Simulation summary

[r2SCAN meta-GGA] amorphous InGaZnO4, O atom (bonded to 2 Ga and 1 Zn; to 2 Ga and 2 Zn without the defect; 2.70 Å from the defect) at an O vacancy holding one H (charge +1; as H on metal; the missing O was bonded to 1 In and 2 Ga; nearest metals Ga at 1.9 Å, Ga at 2.1 Å, In at 2.3 Å, Zn at 2.8 Å and Zn at 3.1 Å) (remark: not checked against measurements; a learned potential made the glass; includes a lasting rearrangement of the glass; without the cell's charged background, about 0.2 eV higher per unit of positive charge; with the core hole its sign may differ): initial-state O 1s binding-energy shift (relative to its element's mean in the defect-free film) = -0.39 eV, initial-state O 1s binding-energy shift (relative to the same atom without the defect) = -0.29 eV